{"formula": "Na2ZnSnSe4", "sg": "Fmm2", "xc": "WC", "remark": "doubtful: it includes the strain energy of another functional's geometry", "ΔE relative to the I-42m ordered structure (100% unlike pairs) [meV per atom]": 18.92}
{"formula": "BeTl2GeTe4", "sg": "I-42m", "case": "I-42m ordering, 33% unlike pairs", "xc": "LDA", "remark": "doubtful: it includes the strain energy of another functional's geometry", "ΔE relative to the I-42m ordered structure (100% unlike pairs) [meV per atom]": 29.35}